We ran r2SCAN+rVV10 on CsCo3In4 in R-3m and found that its average volume per atom is 23.5 Å^3/atom.

We ran DFT-HSE06 on Rb5Ba3WSb3O16 in P1 and found that its calculated Eg (direct) is 4.71 eV and its calculated band gap including spin-orbit coupling is 4.72 eV.

We ran DFT-r2SCAN on MgNiGa in P4/nmm and found that its incompressibility is 78 GPa.

We ran DFT-r2SCAN on the famatinite-type Cu3AsSe4 (102) surface and found that its specific surface energy is 0.29 J m-2.

We ran G0W0 with spin-orbit coupling on Ag2S2O7 in C2/c and found that its calculated band gap Eg is 5.45 eV.

We ran r2SCAN+rVV10 on Ca3IrC4 in C2/m (nonmagnetic calculation) and found that its calculated density is 4.67 g cm⁻³, its cohesive energy Ec is 5.92 eV atom⁻¹ and its electronic density of states at the Fermi level N(EF) is 0.223 per eV per atom.

We ran DFT-r2SCAN on the NiPt5GaAl (112) surface in P4/mmm and found that its Ead (intact H2O, r2SCAN) is -0.62 eV.

We ran DFT-r2SCAN on MnFe3PTe2Cl2 in Pc and found that its shear modulus G is 11 GPa and its elastic modulus (E) is 29 GPa.